At the r²SCAN level, polar o-Hf0.5Zr0.5O2 with 6.25% of the cations replaced by Dy and 1.56% of the O sites left vacant as compensation (0 GPa, one Hf15Zr15Dy2O63 quasirandom supercell, spatially uniform +P to −P switching, cross-plane oxygen motion through Pbcm) (remark: not checked against measurements) shows a polarisation switching barrier of 156.5 meV per formula unit, an E_reversed − E_initial (dopants fixed in place) of 3.8 meV per formula unit and a switched charge density along c divided by two (Ps) of 67.5 μC cm⁻².
At the r²SCAN molecular dynamics level, one impact of a neutral 5 eV Cl atom on bare monoclinic HfO2(-111) (incident along the normal, aimed at a point 0.1 Å from the highest Hf atom, on a line that passes 1.69 Å from O at the top and 0.10 Å from Hf 0.9 Å below the top, slab at 0 K, depths below the host's highest atom, negative above it) (remark: one trajectory, not a mean) shows a projectile depth position (t = 72.9 fs) of -1.51 Å, a projectile depth position (t = 90.2 fs) of -2.13 Å and a projectile depth position (t = 109.6 fs) of -2.74 Å.
According to HSE, Rh on Si's site in β-Si3N4 (P63/m) (net spin 0 μB at charge -3 and 1 μB at charge -4) (remark: one charge is never the lowest (negative U); the spin is unsure; an unsure charge correction) has a total mass-weighted distortion ΔQ (-3/-4) of 2.94 amu^½ Å and a largest shift in atomic position between the relaxed -3 and -4 charge states of 0.24 Å.
According to r²SCAN, the complex formed by N substituting for O and a Ga vacancy defect (N_{O}–Vac_{Ga}) in β-Ga2O3 (C2/m) (charge +4, at a 4-fold site of Ga and a 4-fold site of O, C1 but nearly Cs symmetry, local vibrational mode: the highest of 3, mainly a stretch of O-N) (remark: its lab check passed, but had no case like this) has a harmonic ¹⁴N → ¹⁵N isotope shift for the defect N atom of -33.3 1/cm and a harmonic wavenumber shift Δν for ¹⁸O-for-¹⁶O substitution at one oxygen atom 1.24 Å from the defect's nitrogen of -17.1 1/cm.
At the HSE level, Ge substituting for Zn (Ge_{Zn}) in cubic ZnTe (remark: a charge may not be stable; a further charge may be stable) shows a lowest value of q among the stable charge states of -2 e.
At the r²SCAN level, a Ga atom (bonded to 4 O; 2.96 Å from the defect) at interstitial H (charge -1; as a hydroxyl; nearest metals In at 2.5 Å, In at 2.7 Å, Zn at 2.7 Å, In at 2.8 Å and Ga at 3.0 Å) in a-In–Ga–Zn–O with cation ratio In:Ga:Zn = 2:1:1 (remark: not checked against measurements; a learned potential made the glass; metals trap two of the electrons, and in HSE06 such forms are almost never as stable as charge +1; includes a lasting rearrangement of the glass; without the cell's charged background, about 0.2 eV higher per unit of positive charge; with the core hole its sign may differ) shows a Ga 1s binding energy shift in the initial-state approximation, relative to the Ga mean in the pristine film of 0.22 eV and a Ga 1s binding energy shift without final-state effects, relative to the same atom in the absence of the defect of 0.20 eV.
At the transition-state theory on optB88-vdW//r²SCAN+rVV10 level, the reaction RuO4 → RuO3* + O* at a full inhibitor layer of iodoethane (bound by EtI → C2H5* + I*; 2.7 per nm²), less one molecule per cell, on Cu (111), bare (1.48 nm² periodic slab, gas held at 10 Pa) (remark: not checked against measurements; the product can fall back, so it assumes a further step that takes 1 s; with estimated vibrations) shows a log10 of the net rate per site in s⁻¹ at 150 °C, ignoring competing reactions of -5.8, a log10 of the net rate per site in s⁻¹ at 250 °C, ignoring competing reactions of -4.6 and a log10 of the net rate per site in s⁻¹ at 350 °C, ignoring competing reactions of -3.7.
At the HSE06 on r²SCAN+rVV10 geometries level, lead-doped Hf0.5Zr0.5O2, monoclinic P21/c polymorph, 9.38% cation-site substitution, 4.69% of O sites vacant as compensation (σ = 0, single SQS configuration, Zr15Hf14Pb3O61) (remark: not checked against measurements) shows an energy above the polar orthorhombic phase (Pca2_1) of -26.4 meV per formula unit.
At the PBE0-D3(BJ) level, gaseous MoO3 shows a total dipole moment of 4.78 D, a HOMO level of -9.13 eV, a calculated energy gap between the HOMO and LUMO of 4.44 eV, a ZPVE of 23.6 kJ/mol and a S° at 298 K of 284 J/(mol K).
At the PBEsol on rescaled r²SCAN geometries level, a free-standing 1.36 nm thick (110) film of WSi2 (I4/mmm) (6 atomic layers, 300 K, current along [1-1-1]) (remark: not checked against measurements) shows a ballistic conductance per width G/W at -0.2 eV relative to the Fermi level of 8.79 G₀/nm, a ballistic conductance per width G/W at -0.1 eV relative to the Fermi level of 8.65 G₀/nm, a ballistic conductance per width G/W at +0.1 eV relative to the Fermi level of 6.62 G₀/nm and a ballistic conductance per width G/W at +0.2 eV relative to the Fermi level of 6.22 G₀/nm.
According to r²SCAN+rVV10, polar orthorhombic (Pca21) HfO2 with Al on 12.5% of the cation sites and compensating vacancies on 3.12% of the O sites, with the dopants filling adjacent cation planes in turn, normal to the polar phase's b axis (stress-free, Hf28Al4O62 cell) has a Z*(Al), mean of 3.29 e, a Z*(Hf), mean of 5.11 e and a Z*(O), mean of -2.52 e.
According to HSE06 on r²SCAN geometries, a Zn atom (bonded to 4 O at 1.90 to 2.10 Å) in low-density a-InGaZnO4 model with ρ = 4.75 g·cm⁻³ (defect-free, melt-quenched sample 1) (remark: such values missed their lab check; a learned potential made the glass) has a zinc-67 quadrupolar coupling C_Q of 27.2 MHz.
At the rev-vdW-DF2 level, the band of the rock of CH3 bonded to Si (mixed with the antisymmetric Si-C stretch of CH3 bonded to Si; the 3rd highest in wavenumber of 3 such; 2 modes per cell) at the reacting site after the step O-H* + SiMe3(NMe2) → O-SiMe3* + HNMe2 on hydroxylated MgO(111), with 13.1 bridging OH per nm² (supercell cross-section 0.9 nm²) (remark: such values missed their lab check in r2SCAN+rVV10; the product may have lower forms) shows an intensity-weighted band centre (harmonic) of 640 1/cm.
According to LAK, LaZn2Al2 (I4/mmm) (r2SCAN-relaxed structure) has an a-axis ρ₀λ figure of merit in the constant-mean-free-path approximation of 15.5 ×10⁻¹⁶ Ω m², a product of bulk resistivity and electron mean free path for current along c, with constant mean free path of 22.2 ×10⁻¹⁶ Ω m² and a resistivity × mean free path (constant MFP, based on direction-averaged conductivity) of 17.3 ×10⁻¹⁶ Ω m².
At the RPBE//rev-vdW-DF2 level, O2 on the Ru/Si-terminated CsCl-type RuSi(110) surface (remark: the same calculation in rev-vdW-DF2 missed its lab check) shows an adsorption energy E_ads (negative = bound) of -0.77 eV and a formation energy ΔEf with respect to gaseous H2O and H2 of 3.95 eV.
According to PBEsol + Landauer transport, the hcp Ru(0001) / C40 NbSi2(0001) junction (listed from the bottom up, matched at 3:1 surface cells, strained by up to 1.2%, close-packed rows parallel) (remark: the same calculation in r2SCAN missed its lab check on sharp joins of pure metals; an idealized interface; a lower structure may exist) has an areal resistance of 3.23 fΩ m², a mean electron reflectance for upward incidence from the lower Ru of 87.8 %, a mean electron reflection probability for incidence from the upper NbSi2 of 43.7 % and a Landauer conductance per unit cross-sectional area of 0.2038 ×10¹⁵ S/m².